amorphous In-Ga-Zn oxide (In:Ga:Zn = 3:1:2), O atom (neighbours Ga at 1.87 Å (which has 4 O), Zn at 1.98 Å (4 O), Zn at 1.99 Å (4 O), In at 2.54 Å (4 O); 3.35 Å from the defect) at an O vacancy (charge 0; the missing O was bonded to 2 In and 1 Ga; nearest metals Ga at 1.5 Å, In at 1.8 Å, In at 2.5 Å, Ga at 3.4 Å and Zn at 3.5 Å), 1 eV broadening, energy scale calibrated to ZnO's measured peak / r²SCAN with half a core hole (remark: not checked against measurements; a learned potential made the glass) / cross section at the 1st of 2 maxima in the O K-edge NEXAFS spectrum 1.55 Mb / cross section at the 2nd of 2 maxima in the O K-edge NEXAFS 0.45 Mb
amorphous InGaZnO4 (cooled at 3 K/ps), mean spectrum of 8 random O atoms, defect-free, quenched sample 2, 1 eV broadening, energy scale calibrated to ZnO's measured peak / LAK with a full core hole on r²SCAN geometries (remark: not checked against measurements; a learned potential made the glass) / cross section at the 1st of 2 maxima in the O K-edge NEXAFS spectrum 0.95 Mb / cross section at the 2nd of 2 maxima in the O K-edge NEXAFS 0.77 Mb